DFT-r2SCAN gives the (001) surface plane of FeCo$_6$Ga$_3$ in P2$_1$/m a surface energy of 2.04 J/m².

DFT-r2SCAN gives the (130) surface plane of Hf$_4$GaC$_2$ in Cmcm a surface energy of 1.94 J/m².

r²SCAN+rVV10 gives the (10-11) surface of CaIn2P2 in P63/mmc (remark: may be polar) a surface energy of 0.99 J/m².

DFT-r2SCAN predicts that the (100) surface plane of CaGa$_4$O$_7$ in C2/c has a surface energy of 1.22 J/m².

r²SCAN+rVV10 predicts that the (11-20) surface of GaAlN2 in P3m1 has a surface energy of 2.43 J/m².

DFT-r2SCAN predicts that the (110) surface plane of VFeSb in F$\bar{4}$3m has a surface energy of 1.48 J/m².

DFT-r2SCAN gives the (111) surface plane of pyrochlore bismuth stannate (remark: may be polar) a surface energy of 1.31 J/m².

DFT-r2SCAN predicts that the (100) surface plane of Hf$_6$Zn$_6$N in Fd$\bar{3}$m has a surface energy of 1.92 J/m².

DFT-r2SCAN predicts that the (10$\bar{1}$) surface plane of Pb$_2$O$_3$ (lead sesquioxide) in P2$_1$/c has a surface energy of 0.54 J/m².

DFT-r2SCAN gives the (041) surface plane of YNi$_4$Si in Cmmm (spin polarization neglected) a surface energy of 1.99 J/m².

DFT-r2SCAN gives the (331) surface plane of Fe$_2$MnGe in Fm$\bar{3}$m (remark: perhaps lowered by a distortion) a surface energy of 1.70 J/m².

DFT-r2SCAN predicts that the (001) surface plane of Hf$_2$ZnN in Cmcm has a surface energy of 1.79 J/m².

DFT-r2SCAN gives the (131) surface plane of CaCuGe$_2$ in Cmcm a surface energy of 0.77 J/m².

DFT-r2SCAN predicts that the (01$\bar{1}$2) surface plane of Mn$_3$FeSi$_4$ in R3 has a surface energy of 1.86 J/m².

DFT-r2SCAN gives the (20$\bar{2}$1) surface plane of CaHg$_3$ in P6$_3$/mmc a surface energy of 0.54 J/m².

DFT-r2SCAN predicts that the (10$\bar{1}$4) surface plane of CrTiN$_2$ in R$\bar{3}$m has a surface energy of 1.50 J/m².

DFT-r2SCAN predicts that the (111) surface plane of Fe$_{10}$AlB$_3$ in Fm$\bar{3}$m has a surface energy of 2.35 J/m².

DFT-r2SCAN gives the (331) surface plane of pyrochlore bismuth platinate (remark: may be polar) a surface energy of 1.09 J/m².

DFT-r2SCAN gives the (103) surface plane of HfCuGe$_2$ in P4/nmm a surface energy of 1.53 J/m².

DFT-r2SCAN gives the (010) surface plane of PbGa$_2$O$_4$ in Ama2 a surface energy of 0.92 J/m².

DFT-r2SCAN predicts that the (103) surface plane of Ba$_2$Zn$_3$As$_2$O$_2$ in I4/mmm has a surface energy of 0.67 J/m².

DFT-r2SCAN gives the (110) surface plane of Ca$_3$Hg$_2$ in P4/mbm a surface energy of 0.66 J/m².

DFT-r2SCAN gives the (13$\bar{3}$) surface plane of Mg$_3$Se$_2$S in Cc a surface energy of 0.58 J/m².

DFT-r2SCAN gives the (001) surface plane of FeNi$_4$Zn$_3$ in P4/mmm a surface energy of 1.85 J/m².

DFT-r2SCAN gives the (102) surface of tetragonal NaNbO3 in P4/mbm a surface energy of 1.01 J/m².

DFT-r2SCAN predicts that the (01$\bar{1}$2) surface plane of Mg$_3$MoO$_6$ in R$\bar{3}$ has a surface energy of 1.10 J/m².

DFT-r2SCAN gives the (0001) surface of Fe12GaSi3 in R-3m a surface energy of 2.21 J/m².

DFT-r2SCAN predicts that the (001) surface plane of Cd$_2$Sn$_2$As$_3$N in C2 has a surface energy of 0.62 J/m².

DFT-r2SCAN predicts that the (103) surface plane of SrMg$_5$Si$_2$ in Immm has a surface energy of 0.73 J/m².

r²SCAN+rVV10 gives the (11$\bar{2}$0) surface plane of CuPt-ordered GaAs$_{0.5}$P$_{0.5}$ a surface energy of 0.93 J/m².

DFT-r2SCAN predicts that the (102) surface of LiNpSb2 in P4/nmm has a surface energy of 0.74 J/m².

DFT-r2SCAN predicts that the (001) surface plane of Li$_2$AlF$_5$ in Cmcm has a surface energy of 0.35 J/m².